Computed values

When the H interstitial (H<sub>i</sub>) in ordered InAs<sub>0.25</sub>P<sub>0.75</sub> in P-43m, #215 (an ordered alloy) is calculated with G0W0 from r²SCAN + r²SCAN+rVV10 relaxation energies (remark: a charge may not be stable; a lower state may be missing; not converged with the cell's size; not checked against measurements), the ε(+1/-1) − E<sub>v</sub> is 1.11 eV.
When the aqueous reaction that forms 2 mol of Hf(OH)<sub>4</sub> from 1 mol each of H<sub>2</sub>O and Hf(OH)<sub>3</sub>(OHf(OH)<sub>3</sub>) (undissociated molecules at 1 mol/L in pure water, no explicit solvent) is calculated with DLPNO-CCSD(T)/CBS//B3LYP-D4 plus ωB97M-V/SMD solvation (remark: checked against only a few measurements), the ΔG at 25 °C is 12.6 kJ mol⁻¹.
We ran optB88-vdW//rev-vdW-DF2 on the elementary step BH<sub>2</sub>I* + * → BH<sub>2</sub>* + I* on Mo(321) (remark: not checked against measurements) and found that its energy change of the surface reaction, each species adsorbed on its own is -1.34 eV.
When the Ti interstitial (Ti<sub>i</sub>) in Si-I (charge +1, spin 3/2, about Td symmetry, nucleus: Si with 4 Si at 2.35 to 2.42 Å and 1 Ti at 2.77 Å, 2.77 Å from the atom with the most spin, mean of 6 alike) is calculated with HSE06 (remark: the isotropic part lacks core polarization), the isotropic hyperfine constant a(²⁹Si) is 0.62 MHz and the ²⁹Si anisotropic hyperfine parameter b (with A∥ = a + 2b) is -3.37 MHz.